DFT results

At the DFT-r2SCAN level, an interstitial hydrogen atom paired with a substitutional sulfur atom on the molybdenum site in molybdenum (Mo) (Im-3m) (separated by 3.76 Å, 1 host atom adjacent to both, 4 Mo around H, 108-site supercell) shows a change in the relaxation volume on pairing of 0.1 Å³, a largest displacement of a host atom of 0.11 Å, a Bader charge of H of -0.52 e, a shortest H-Mo distance of 1.83 Å, a Bader charge of S of -1.03 e and a shortest S-Mo distance of 2.53 Å.
According to DFT-r2SCAN, the Ni-O pair (Ni on Ru's site and interstitial O) in Ru (P63/mmc) (96-site supercell, 1.79 Å apart, sharing no host neighbours, O beside 3 Ru) has a change in the relaxation volume on pairing of -1.0 Å³, a largest displacement of a host atom of 0.30 Å, a Bader charge of Ni of 0.23 e, a shortest Ni-Ru distance of 2.48 Å, a displacement of Ni off the lattice site of 0.30 Å and a Bader charge of O of -0.96 e.